SevenNet-0 (machine-learned potential) run on Mg3Y3AuAgCu [P3, #143], neutral antisite silver on the magnesium sublattice (Ag_{Mg}), 27-atom simulation cell, with respect to the elemental phases finished: defect formation energy = -0.18 eV
r²SCAN run on ScVF6 [Fm-3m, #225], neutral antisite scandium on the vanadium sublattice (Sc_{V}), 32-atom simulation cell, with respect to the elemental phases (remark: doubtful: the cells may be in different spin or electronic states, so their differences needn't come from the stated change) finished: defect formation energy = -4.23 eV
GAM run on HfCu4Zn [F-43m, #216], neutral hafnium vacancy (V_{Hf}), 24-atom simulation cell, with respect to the elemental phases (remark: doubtful: it includes the strain energy of another functional's geometry) finished: defect formation energy = 2.78 eV
r2SCAN+D3(BJ)-ATM run on Cs3H2F [P-3m1, #164], neutral cesium vacancy (V_{Cs}) (next to 3 F and 3 H), 24-atom simulation cell, with respect to the elemental phases finished: defect formation energy = 3.31 eV
r²SCAN run on Fe7Rh [Im-3m, #229], neutral antisite iron on the rhodium sublattice (Fe_{Rh}), Rh-rich limit, 32-atom supercell finished: defect formation energy = 0.66 eV
r²SCAN run on GdAl3C3 [P63/mmc, #194], neutral aluminum vacancy (V_{Al}) (3-fold site), 42-atom simulation cell, with respect to the elemental phases (remark: doubtful: it includes the strain energy of another functional's geometry) finished: defect formation energy = 5.95 eV
SevenNet-0 (machine-learned potential) run on ZnGa5O8 [I-4m2], neutral O vacancy (next to 4 Ga), 28-atom cell, from the pure elements (remark: doubtful) finished: defect formation energy = 3.73 eV
r²SCAN run on BaCoSi [P4/nmm, #129], neutral barium interstitial (Ba_{i}), 24-atom simulation cell, with respect to the elemental phases (remark: doubtful) finished: defect formation energy = 2.21 eV
rev-vdW-DF2 run on Sc3In3AlN7 [R3m, #160], neutral antisite scandium on the indium sublattice (Sc_{In}) (site 2 of 3), 42-atom simulation cell, with respect to the elemental phases (remark: doubtful: it includes the strain energy of another functional's geometry) finished: defect formation energy = -4.72 eV
LDA+SOC run on Si4C3Ge [Pmc21, #26], neutral germanium vacancy (V_{Ge}), 32-atom simulation cell, with respect to the elemental phases (remark: doubtful: it includes the strain energy of another functional's geometry) finished: defect formation energy = 2.84 eV
PBEsol run on Y4InSe3 [I4/mmm, #139], neutral indium vacancy (V_{In}), 32-atom simulation cell, with respect to the elemental phases finished: defect formation energy = 1.59 eV
SevenNet-0 (machine-learned potential) run on SnPtO4 [P2/m, #10], neutral oxygen vacancy (V_{O}) (next to 2 Pt and 1 Sn), 24-atom simulation cell, with respect to the elemental phases (remark: doubtful) finished: defect formation energy = 1.88 eV
r²SCAN run on HfRh4NiZn2 [P4/mmm], neutral Zn vacancy (site 2 of 2), 32-atom cell, from the pure elements finished: defect formation energy = 3.19 eV
LDA run on Ga4N3P [R3m, #160], neutral gallium vacancy (V_{Ga}) (site 2 of 4), 32-atom simulation cell, with respect to the elemental phases (remark: doubtful: it includes the strain energy of another functional's geometry) finished: defect formation energy = 4.81 eV
r²SCAN run on Mg5Ni3O8 [R-3m], neutral Mg vacancy (site 1 of 3), 32-atom cell, from the pure elements (remark: doubtful: two programs disagree under PBEsol) finished: defect formation energy = 7.25 eV
PBEsol run on Sr2CaPbTe4 [P2/m], neutral Pb vacancy, 32-atom cell, from the pure elements (remark: doubtful) finished: defect formation energy = 3.07 eV